Computed values

Formula, Space group, Case, Functional, Remark, Result
Zn3Mo2O9, "P2_1/m, no. 11", "vanadium substituting for Mo (site 1 of 2), 1/4 substitution", DFT-r2SCAN, -, mean distance from the doped site to its 4 nearest neighbours 1.716 Å; change in volume per atom -3.137 %
AgBC4N4, "P-43m, no. 215", "Au substituting for Ag, 1/4 substitution", DFT-PBEsol, -, mean distance from the doped site to its 4 nearest neighbours 2.400 Å; change in volume per atom 0.479 %
Y5Ge2O12, "C2/m, no. 12", "Se substituting for O (site 3 of 4), 1/24 substitution", DFT-PBEsol, "doubtful: the cells may differ in a second way, such as a distortion that only some of them made, so their differences needn't come from the stated change", mean distance from the doped site to its 4 nearest neighbours 2.475 Å
CaSn2S4, Ama2, "Bi substituting for Sn (4-fold site), 25% Bi", DFT-r2SCAN, -, mean distance from the doped site to its 4 nearest neighbours 2.717 Å; change in volume per atom -0.445 %
Cu3Nb2O8, P-1, "B substituting for Cu (site 1 of 2), 1 in 6", DFT-r2SCAN, not the ground state; doubtful: a label or description may not fit the structure that was computed, mean distance from the doped site to its 4 nearest neighbours 1.742 Å
Al2PN, "Cm, no. 8", "O substituting for P (site 1 of 2), 1/9 substitution", DFT-r2SCAN, doubtful: a label or description may not fit the structure that was computed, mean distance from the doped site to its 4 nearest neighbours 2.122 Å
CuAlTe2, "I-42d, no. 122", "Mo substituting for Cu, 1/8 substitution", DFT-r2SCAN, "doubtful: a missing or small moment may come from starting with too little spin, or none", mean distance from the doped site to its 4 nearest neighbours 2.647 Å; change in volume per atom 1.217 %
chalcopyrite CuGaS2, "I-42d, no. 122", "C substituting for Ga, 10% C substitution", DFT-r2SCAN, doubtful: the cell's symmetry or starting geometry may have kept it from a lower structure, mean distance from the doped site to its 4 nearest neighbours 2.016 Å
SiO2, "P1, no. 1", "Pd substituting for Si (site 2 of 4), 1/8 substitution", DFT-r2SCAN, -, mean distance from the doped site to its 4 nearest neighbours 1.949 Å; change in volume per atom -7.074 %
Cu3SbS4, Pmn21, "Br substituting for S (site 2 of 3), 1 in 16", DFT-r2SCAN, doubtful: a label or description may not fit the structure that was computed, mean distance from the doped site to its 4 nearest neighbours 2.659 Å